Simulation summary

transition-state theory on optB88-vdW//r2SCAN+rVV10 run on bare Ru(0001), reaction [C2H3O2]* + Ru(PhEt)(Et-chd) → [C2H3O2]Ru(PhEt)* + Et-chd (Ru(PhEt)(Et-chd) = (1-ethyl-1,4-cyclohexadiene)(ethylbenzene)ruthenium) at a full inhibitor layer of acetic acid (bound by AcOH → C2H3O2* + ½ H2; 7.6 per nm²), less one molecule per cell,, 1.57 nm² cell, gas at 10 Pa (remark: not checked against measurements; from a constrained structure, not a true saddle; with estimated vibrations) finished: log10 of the reaction probability per impingement at T = 250 °C = -20.1
transition-state theory on HSE06-D3(BJ)//r2SCAN+rVV10 run on amorphous WO3 with 4.1 OH per nm² (a model of tungsten's native oxide), carrying the product of O-H* + Mo(cht)(CO)3 → O-Mo(CO)3(cht·H)*, reaction Mo(CO)3(cht·H)* + H2 → MoH(CO)3(cht·H)* + H* (with that H on an atom that held the fragment), 1.46 nm² surface unit cell, gas-phase pressure of 10 Pa (remark: not checked against measurements; a lower path may exist; an unconfirmed saddle; one patch of a glass that a learned potential made; the precursor's own reaction is doubtful; with estimated vibrations) finished: log10 of the surface reaction rate constant relative to the adsorbed state, k in s⁻¹, T = 250 °C = -1.2
transition-state theory on rev-vdW-DF2//r2SCAN+rVV10 run on θ-TaN(0001), with a full layer of NH in the places of the next N, reaction N-H* + SiMe3(NMe2) → N-SiMe3* + HNMe2 (SiMe3(NMe2) = (dimethylamino)trimethylsilane), 0.89 nm² cell, gas at 10 Pa (remark: this method missed its lab check on sticking probabilities; a structure isn't fully relaxed; its electronic state is in doubt) finished: Arrhenius parameter Ea for the rate constant from the adsorbed state at 250 °C = 2.92 eV, log10 of the surface reaction rate constant relative to the adsorbed state, k in s⁻¹, T = 250 °C = -18.5, lg(k_rev/s⁻¹), T = 250 °C = -17.2, log10 of the reaction probability per impingement at T = 250 °C = -31.4
rev-vdW-DF2//r2SCAN+rVV10 run on amorphous HfO2 with 6.7 OH per nm², reaction HfCl4 → HfCl3* + Cl* at a full inhibitor layer of dichlorodimethylsilane (bound by SiMe2Cl2 + H* → SiC2H6Cl* + HCl; 3.3 per nm²), 1.19 nm² cell (remark: not checked against measurements; an unconfirmed saddle; one patch of a glass that a learned potential made) finished: energy of the transition state with respect to the separated reactants = 1.58 eV, activation barrier relative to the adsorbed state = 2.15 eV, TS energy on the inhibited surface relative to that on the uninhibited surface, each at its best site = 3.34 eV
transition-state theory on optB88-vdW//r2SCAN+rVV10 run on bare W(110), H2O adsorbed on a full inhibitor layer of CF3COOH (bound by CF3COOH → C2OF3* + O* + ½ H2; 3.4 per nm²), 1.48 nm² cell (remark: r2SCAN+rVV10 missed its lab check on layers' densities and losses) finished: Arrhenius Ea for molecular desorption at 250 °C = 0.71 eV, lg(k_des/s⁻¹), molecular desorption, T = 150 °C = 7.6, lg(k_des/s⁻¹), molecular desorption, T = 250 °C = 9.2, lg(k_des/s⁻¹), molecular desorption, T = 350 °C = 10.3, lg(k_des/s⁻¹), molecular desorption, T = 450 °C = 11.1
r2SCAN+rVV10 run on OCH3-functionalized α-cristobalite SiO2(101) (4.9 groups nm⁻²), reaction RuO4 → RuO4* (with its Ru=O added across a bond of the surface's Si, which opens), lateral cell area: 1.63 nm² (remark: the product is barely a minimum) finished: Ru–O bond length of the newly formed bond in the product = 1.99 Å, O–Si bond length of the newly formed bond in the product = 1.67 Å
transition-state theory on rev-vdW-DF2//r2SCAN+rVV10 run on bare TiN(100) surface, reaction [CH3O]* + Mo(cht)(CO)3 → [CH3O]Mo(cht)(CO)2* + CO (Mo(cht)(CO)3 = tricarbonyl(cycloheptatriene)molybdenum) at a full inhibitor layer of trimethoxy(propyl)silane (bound by Si(nPr)(OMe)3 → SiC5H13O2* + CH3O*; 1.7 per nm²), 1.78 nm² surface unit cell, gas-phase pressure of 10 Pa (remark: not checked against measurements; a spectator ligand has slipped on or left its metal; an unconfirmed saddle; the separated products may be too high; with estimated vibrations) finished: base-10 logarithm of the per-site net rate in s⁻¹ at 150 °C, assuming no competing reactions = -18.4, base-10 logarithm of the per-site net rate in s⁻¹ at 250 °C, assuming no competing reactions = -15.5, base-10 logarithm of the per-site net rate in s⁻¹ at 350 °C, assuming no competing reactions = -13.5
r2SCAN+rVV10 run on bare NiAl(110) surface, reaction [C4H9S]* + Ru(EtCp)2 → EtCp* + [C4H9S]Ru(EtCp) (Ru(EtCp)2 = bis(ethylcyclopentadienyl)ruthenium) at a full inhibitor layer of butanethiol (bound by BuSH → C4H9S* + ½ H2; 6.5 per nm²), less one molecule per cell,, lateral cell area: 0.92 nm² (remark: not checked against measurements; a lower path may exist; an inhibitor lifts off the surface, over an unknown barrier; from a constrained structure, not a true saddle; the reference layer relaxed to a lower form) finished: energy of the transition state with respect to the separated reactants = 5.68 eV, activation barrier relative to the adsorbed state = 6.43 eV
transition-state theory on r2SCAN+rVV10 run on amorphous Al2O3 film surface with an areal OH density of 7.2/nm², reaction C10H23OSi* + H2 → C10H24OSi + H* at a full inhibitor layer of (dimethylamino)dimethyl(octyl)silane (bound by SiMe2(nOct)(NMe2) + H* → SiC10H23* + C2H7N; 2.7 per nm²), 1.11 nm² surface unit cell, gas-phase pressure of 10 Pa (remark: this method missed its lab check on layers' densities and losses; crowded by its periodic images; includes a surface proton's move; one patch of a glass that a learned potential made; the loss may only thin the layer; the slab has a lower form) finished: base-10 logarithm of the per-site net rate in s⁻¹ at 150 °C, assuming no competing reactions = -20.2, base-10 logarithm of the per-site net rate in s⁻¹ at 250 °C, assuming no competing reactions = -14.4, base-10 logarithm of the per-site net rate in s⁻¹ at 350 °C, assuming no competing reactions = -11.3, base-10 logarithm of the per-site net rate in s⁻¹ at 450 °C, assuming no competing reactions = -9.3
optB88-vdW//r2SCAN+rVV10 run on clean molybdenum (110) surface, reaction CoCp2 → C10H9Co* + H* (by C-H scission; CoCp2 = bis(cyclopentadienyl)cobalt), lateral cell area: 1.12 nm² (remark: r2SCAN+rVV10 missed its lab check on barriers; crowded by its periodic images) finished: energy of the transition state with respect to the separated reactants = -3.48 eV
optB88-vdW//r2SCAN+rVV10 run on clean copper (111) surface, H2O adsorbed on a full inhibitor layer of butanoic acid (bound by nPrCOOH → C4H7O2* + ½ H2; 6.1 per nm²), lateral cell area: 1.48 nm² (remark: r2SCAN+rVV10 missed its lab check on layers' densities and losses; includes a rearrangement of the surface) finished: adsorption energy of the intact molecule, negative when bound = -0.70 eV
transition-state theory on HSE06-D3(BJ)//r2SCAN+rVV10 run on 4H-SiC(0001), with one H on each top Si atom, reaction Si-H* + Ru(PhEt)(Et-chd) → Si-Ru(PhEt)(Et-chd·H)* (Ru(PhEt)(Et-chd) = (1-ethyl-1,4-cyclohexadiene)(ethylbenzene)ruthenium), 0.98 nm² cell, gas at 10 Pa (remark: r2SCAN+rVV10 missed its lab check on sticking probabilities; a lower path may exist; crowded by its periodic images; its electronic state is in doubt; on the hexagonally stacked one of this polytype's two terraces; the path was followed in a higher electronic state; the saddle may be that of another motion; with estimated vibrations) finished: log10 of the surface reaction rate constant relative to the adsorbed state, k in s⁻¹, T = 250 °C = -16.7
transition-state theory on optB88-vdW//r2SCAN+rVV10 run on a-Si3N4 slab terminated by NH2 (4.3 nm⁻²) and NH (4.3 nm⁻²), tetrakis(dimethylamido)hafnium adsorbed on a full inhibitor layer of pinacolborane (bound by HBpin + H* → BC6H12O2* + H2; 1.7 per nm²), less one molecule per cell,, 1.16 nm² surface unit cell, gas-phase pressure of 10 Pa (remark: not checked against measurements; crowded by its periodic images; one patch of a glass that a learned potential made; the slab has a lower form; with estimated vibrations) finished: log10(equilibrium coverage) of the molecularly adsorbed species at 250 °C, as a fraction of sites and with reactions neglected = -7.2
transition-state theory on r2SCAN+rVV10 run on hydroxylated wz-ZnO(0001) slab with a bridging OH surface density of 5.6 nm⁻², (cyclopentadienyl)tris(dimethylamido)hafnium adsorbed, lateral cell area: 1.08 nm² (remark: not checked against measurements; a lower, reacted state exists; includes a rearrangement of the surface; the adsorbed molecule has a nearly broken bond; the polar slab has an unscreened field) finished: Arrhenius Ea for molecular desorption at 250 °C = 2.19 eV, lg(A/s⁻¹) for desorption of the undissociated molecule, T = 250 °C = 22.9, lg(k_des/s⁻¹), molecular desorption, T = 150 °C = -3.3, lg(k_des/s⁻¹), molecular desorption, T = 250 °C = 1.7, lg(k_des/s⁻¹), molecular desorption, T = 350 °C = 5.1, lg(k_des/s⁻¹), molecular desorption, T = 450 °C = 7.6
transition-state theory on r2SCAN+rVV10 run on bare C54-TiSi2(001) slab, reaction C5H13O2Si* → C3H7* + C2H6O2Si* at a full inhibitor layer of trimethoxy(propyl)silane (bound by Si(nPr)(OMe)3 → SiC5H13O2* + CH3O*; 1.3 per nm²), lateral cell area: 1.57 nm² (remark: this method missed its lab check on layers' densities and losses; other bonds change too; the products may lie far above their lowest places; the slab has a lower form; with estimated vibrations) finished: lg(k_rev/s⁻¹), T = 250 °C = 3.9
transition-state theory on rev-vdW-DF2//r2SCAN+rVV10 run on amorphous Ta2O5 with 4.7 OH per nm², carrying the product of O-H* + Ru(dmpd)2 → O-Ru(dmpd)* + Hdmpd, H2 adsorbed, 1.27 nm² cell, gas at 10 Pa (remark: not checked against measurements; one patch of a glass that a learned potential made; the precursor's own reaction is doubtful; the reference surface relaxed to a lower form; the slab has a lower form) finished: log10(equilibrium coverage) of the molecularly adsorbed species at 250 °C, as a fraction of sites and with reactions neglected = -8.0
rev-vdW-DF2//r2SCAN+rVV10 run on native oxide of molybdenum, modeled as amorphous MoO3 with 4.1 OH per nm², reaction Mo(C6H6)2 → Mo(C6H6)* + C6H6, lateral cell area: 1.46 nm² (remark: r2SCAN+rVV10 missed its lab check on barriers; a higher saddle may lie on the way; a lower path may exist; a structure isn't fully relaxed; from a constrained structure, not a true saddle; its electronic state is in doubt; one patch of a glass that a learned potential made; other bonds change too; the path was followed in a higher electronic state) finished: energy of the transition state with respect to the separated reactants = -1.03 eV
optB88-vdW//r2SCAN+rVV10 run on disordered RuO2 layer on Ru(0001), with 3.8 OH per nm² (a model of ruthenium's native oxide), reaction Hf(NMe2)4 → C8H23HfN4* + H* (by C-H scission; Hf(NMe2)4 = tetrakis(dimethylamido)hafnium) at a full inhibitor layer of butanethiol (bound by BuSH + OH* → C4H9S* + H2O; 3.8 per nm²), 1.57 nm² cell (remark: not checked against measurements; an unconfirmed saddle; its electronic state is in doubt; one patch of a glass that a learned potential made) finished: energy of the transition state with respect to the separated reactants = 0.24 eV, activation barrier relative to the adsorbed state = 1.39 eV, TS energy on the inhibited surface relative to that on the uninhibited surface, each at its best site = 2.16 eV
transition-state theory on optB88-vdW//r2SCAN+rVV10 (no better than guessing on published processes) run on Cu(111) (bare) versus SiOCH, represented by methylated amorphous SiO2 with 2.8 Si–CH3 and 1.4 OH per nm², initial uptake of bis(acetylacetonato)dicarbonylruthenium with no inhibitor, P_prec = 10 Pa (remark: r2SCAN+rVV10 missed its lab check on sticking probabilities; first steps on ideal surfaces, not a film's selectivity; one patch of a glass that a learned potential made; the limits are for a further step that takes 1 s or no time; the slab may have a lower form; this approach missed its lab check on selectivity; uptake on Cu(111) may be too high) finished: lower limit of log10 of the uptake-rate ratio Cu(111)/SiOCH at 150 °C = 6.2, lower limit of log10 of the uptake-rate ratio Cu(111)/SiOCH at 250 °C = 4.5, lower limit of log10 of the uptake-rate ratio Cu(111)/SiOCH at 350 °C = 1.7, upper limit of log10(R_Cu(111)/R_SiOCH) for uptake at 150 °C = 8.9, upper limit of log10(R_Cu(111)/R_SiOCH) for uptake at 250 °C = 7.9, upper limit of log10(R_Cu(111)/R_SiOCH) for uptake at 350 °C = 7.4